Crystal  Theory  Remark  Result
C2/m In2Ge2O7(010) on Cmcm Gd3NbO7(111)  r2SCAN+rVV10  -  W_sep 2.24 J/m^2; minimum interfacial distance 2.08 Å; potential step due to the interface dipole -2.02 eV
TiIr3 (110)/Sb2S3 (100), fit 2  r2SCAN+rVV10  this method failed a lab check: work of separation  W_sep 2.57 J/m^2
Ag2O3 (010)/cubic CdSe (110)  r2SCAN+rVV10  -  W_sep 2.28 J/m^2; minimum interfacial distance 1.65 Å; potential step due to the interface dipole 0.449 eV
CdBr2 (0001) [4H polytype]/rhombohedral Al2O3 (0001)  r2SCAN+rVV10  -  W_sep 0.325 J/m^2; minimum interfacial distance 2.64 Å; potential step due to the interface dipole -0.544 eV
W2C (010)/Bi (0001)  r2SCAN+rVV10  -  W_sep 1.97 J/m^2; minimum interfacial distance 2.53 Å; contact potential difference (CPD) 0.826 eV
Fd-3m MgCu2(111) on P63/mmc Mg(0001), fit 2  r2SCAN+rVV10  -  W_sep 2.36 J/m^2; minimum interfacial distance 2.52 Å; contact potential difference (CPD) 0.830 eV
Na2HgO2 (110)/GaAs (110)  r2SCAN+rVV10  -  W_sep 0.615 J/m^2; minimum interfacial distance 1.92 Å; potential step due to the interface dipole -2.25 eV
SrTiO3 (110)/Sc2Se3 (001)  r2SCAN+rVV10  -  W_sep 1.32 J/m^2; minimum interfacial distance 1.91 Å; potential step due to the interface dipole -0.0198 eV
Rh (100)/cubic C (100), fit 2  r2SCAN+rVV10  this method failed a lab check: work of separation  W_sep 4.85 J/m^2
Na2S (110)/ScNiBi (110)  r2SCAN+rVV10  -  W_sep 1.30 J/m^2; minimum interfacial distance 2.53 Å; potential step due to the interface dipole -1.30 eV
Ag2SeO4 (011)/Ge3N4 (10-10)  r2SCAN+rVV10  -  W_sep 1.65 J/m^2; minimum interfacial distance 1.84 Å; potential step due to the interface dipole -0.173 eV
CuZn (110) on a TaN-terminated Ta2N (10−11) (ε-Fe2N structure) substrate  r2SCAN+rVV10  -  W_sep 2.47 J/m^2; work of adhesion (capped at twice the metal surface energy) 2.47 J/m^2; contact angle 58.1 degrees; equilibrium interfacial distance d0 1.91 Å
Zn2V2O7 (021)/AlSb (110)  r2SCAN+rVV10  -  W_sep 1.21 J/m^2; minimum interfacial distance 1.78 Å; potential step due to the interface dipole 0.749 eV
PbF2 (111)/As2Te3 (001)  r2SCAN+rVV10  -  W_sep 0.296 J/m^2; minimum interfacial distance 2.91 Å; potential step due to the interface dipole 0.180 eV
GeS (100)/La2Si2O7 (001)  r2SCAN+rVV10  -  W_sep 0.602 J/m^2; minimum interfacial distance 1.96 Å; potential step due to the interface dipole 1.39 eV
Cu2CdSnS4 (001)/BaH2 (100)  r2SCAN+rVV10  -  W_sep 0.905 J/m^2; minimum interfacial distance 1.60 Å; potential step due to the interface dipole 1.02 eV
Rh (111) on a Zr-terminated SrZrO3 (101) (orthorhombic perovskite structure) substrate  r2SCAN+rVV10  this method failed a lab check: a work of adhesion's change between two substrates  W_sep 1.61 J/m^2; work of adhesion (capped at twice the metal surface energy) 1.61 J/m^2; contact angle 113 degrees
YPt2 (110)/MoP (10-11)  r2SCAN+rVV10  -  W_sep 3.24 J/m^2; minimum interfacial distance 2.27 Å; contact potential difference (CPD) -1.00 eV
KF (100)/CuInS2 (110)  r2SCAN+rVV10  -  W_sep 0.420 J/m^2; minimum interfacial distance 2.13 Å; potential step due to the interface dipole -2.98 eV
ZnTe (110)/CsBr (110)  r2SCAN+rVV10  -  W_sep 0.223 J/m^2; minimum interfacial distance 3.99 Å; potential step due to the interface dipole 0.158 eV
P42/mnm MoO2(100) on P63/mmc Co(10-10)  r2SCAN+rVV10  -  W_sep 1.85 J/m^2; minimum interfacial distance 1.92 Å; contact potential difference (CPD) 1.49 eV
P21/m Pt6Si5(001) on Fm-3m Cu(100), fit 3  r2SCAN+rVV10  -  W_sep 3.41 J/m^2; minimum interfacial distance 2.41 Å; contact potential difference (CPD) 0.578 eV
Pt3Si (11-1)/GaAsO4 (0001)  r2SCAN+rVV10  this method failed a lab check: work of separation  W_sep 1.78 J/m^2
GaAs (110)/Si (110), fit 3  r2SCAN+rVV10  -  W_sep 1.85 J/m^2; minimum interfacial distance 2.39 Å; potential step due to the interface dipole -0.344 eV